compound & system & functional & remark & ΔE_f(q = +2) with the Fermi energy at the VBM [eV] & ΔE_f(q = +1) with the Fermi energy at the VBM [eV] & ΔE_f(q = 0) with the Fermi energy at the VBM [eV] & ΔE_f(q = -1) with the Fermi energy at the VBM [eV] & ΔE_f(q = -2) with the Fermi energy at the VBM [eV] & ΔE_f(q = -3) with the Fermi energy at the VBM [eV] \\
\hline
t-O2Zr & tungsten substituting for zirconium, dopant-favourable growth limit, (Δμ_W, Δμ_Zr) = (0, -4.86) eV with respect to the elements & r2SCAN with HSE06 band edges & not checked against measurements & -6.16 & -2.73 & 1.08 & 7.04 & 11.61 & 16.69 \\